First-principles data

(100) LiF, ligand transfer F* + CH3COCl → Cl* + CH3COF, which hands Cl to a top Li atom (originally bonded to 5 F), simulation cell with a 1.18 nm² cross-section parallel to the surface by r2SCAN+rVV10 → r(Cl–Li) for the newly formed bond, product 2.37 Å